Exact exchange alone, on PBE+U's orbitals predicts that perovskite RbPdF₃ (u change: 4.0) has a NN coupling constant JNN from exact exchange alone (AFM > 0, FM < 0) of 1.84 meV.